According to rev-vdW-DF2, H(ads) on Ir(211) predosed with F to 14.6 atoms per nm² (in-plane cell area 1.09 nm²) (remark: the layer rearranges into a lower form than its reference; the layer has a lower arrangement that the search missed) has an adsorbate net charge from Bader charge analysis of 0.05 e, a ΔΦ_ads of -0.03 eV and a harmonic ν_max of the adsorbate of 2138 1/cm.